Computed values

## Ni3V2O8 [Cmce]
r²SCAN+U results
degree of spin polarisation of a current flowing in the best direction: 0.0 %
maximum altermagnetic spin splitting: 0.00 eV
average altermagnetic spin splitting: 0.000 eV
energy of the lowest non-altermagnetic order relative to the lowest altermagnetic order: 0.0 meV per magnetic atom

## MnO(OH) [P21]
r²SCAN+U results
degree of spin polarisation of a current flowing in the best direction: 0.0 %
maximum altermagnetic spin splitting: 0.00 eV
average altermagnetic spin splitting: 0.000 eV
energy of the lowest non-altermagnetic order relative to the lowest altermagnetic order: -32.4 meV per magnetic atom